We ran RPBE on TaVS5 (tantalum vanadium sulfide) (space group I4mm) and found that its mean density of states in a window of roughly ±0.2 eV centred on EF is 0.563 states/eV per atom.